DFT results

When As substituting for Ge in MgGeP2 [I-42d] (1 in 8) is calculated with PBEsol, the substitution energy E_sub is 1.3 eV.
We ran MACE-MPA-0 (machine-learned potential) on Fe substituting for Pt in PtAuAgZn [P4mm] (1 in 8) and found that its substitution energy E_sub is 1.2 eV.